DFT results

1. ScNaSeTe (space group R3m): vdW-DF-C09 frequency of the lowest Γ-point optical mode (negative values denote imaginary frequencies) 109.0 cm-1
2. Au4AgSn3 (space group Pmm2): DFT (LDA) (remark: doubtful: it relaxed to a cell whose proportions differ from the given one's by over 8%) volume 21.2 Å³/atom
3. ordered PbSnS1.5Se0.5 (space group Cm): SevenNet-l3i5 (machine-learned potential) volume 26.7 Å³/atom
4. normal spinel Ga2MgO4: hybrid DFT (HSE06) volume 10.3 Å³/atom
5. CoV2Si2 (space group Immm): DFT (r2SCAN) frequency of the lowest Γ-point optical mode (negative values denote imaginary frequencies) 100.3 cm-1
6. AgYBaS2Se (space group Cmcm): DFT (r2SCAN) mean high-frequency relative permittivity 5.943, orientationally averaged refractive index in the long-wavelength limit 2.438
7. AgAuPtY (space group F222): DFT-PBEsol near-Fermi-level density of states (DOS, window half-width ≈ 0.4 eV) 0.383 states/eV per atom, highest Γ-point phonon frequency of the simulation cell 207.4 cm-1
8. Cd3ZnMg2S2Se4 (space group P1): hybrid DFT (HSE06) volume 25.8 Å³/atom
9. SnZr2Mg (space group P4/mmm): OFR2 ΔH_f -0.34 eV per atom
10. AgHg2InSe4 (space group I-42m): PET-MAD-S 1.6 (machine-learned potential) (remark: without LO-TO splitting) top zone-centre optical mode 197 cm-1
11. ordered SnS0.4Se0.6 (space group R-3m), with the lattice vectors of Pb5S2Se3: DFT (r2SCAN) frequency of the lowest Γ-point optical mode (negative values denote imaginary frequencies) -100.1 cm-1
12. MoWTaAs3 (space group R3), with the lattice vectors of TaWMoP3: DFT (r2SCAN) ab-plane electron-phonon resistivity at room temperature 19.41 uOhm cm, ρ_c (phonon-limited, 300 K) 9.325 uOhm cm, electron-phonon coupling parameter 0.283, electron mean free path λ (300 K) 8.371 nm